Simulation summary

At the r2SCAN level, Se on C's site in 4H-SiC in P63mc (on the hexagonal site of C, net spin 1 μB at charge +1 and 0 μB at charge 0) (remark: such values missed their lab check) shows a full width at half maximum of the emission band at 0 K for hole capture at charge 0 of 0.46 eV.

At the HSE06 level, a complex of interstitial H and interstitial N (Hᵢ–Nᵢ) in monoclinic hafnium dioxide (total spin moment of 1 μB in the +1 charge state and 0 μB in the 0 charge state, with a metastable structure in the 0 charge state) (remark: one charge is never the lowest (negative U); such values missed their lab check) shows a spectral width of the emission at T = 0 K (e⁻ capture, initial q = +1) of 0.59 eV.

According to HISS, a complex of a substitutional Mg impurity at the Si site and a vacancy on the N sublattice (Mg_Si–V_N) in β-trisilicon tetranitride in P6₃/m (N site, CN = 3 (Si), d_avg = 1.73 Å, M = 0 μB (q = -1), 1 μB (q = -2)) (remark: such values missed their lab check) has a full width at half maximum of the emission band at 0 K for hole capture at charge -2 of 0.56 eV.

At the HISS level, a substitutional Rh impurity (Rh_Si) in elemental silicon (overall spin moment 1 μB when the defect charge is 0, 0 μB when it is -1) (remark: such values missed their lab check) shows a full width at half maximum of the emission band at 0 K for hole capture at charge -1 of 0.14 eV.